Ba3SrF8 (space group No. 139); HSE; electronic permittivity: 2.18; refractive index: 1.48; birefringence: 0.000; reflectance below the gap: 0.037; electronic polarisability: 15.3 Å³ per formula unit
G-phase Zr6Ni7Al16; r²SCAN (remark: has imaginary modes); most imaginary phonon frequency: -20 cm-1; highest phonon frequency: 404 cm-1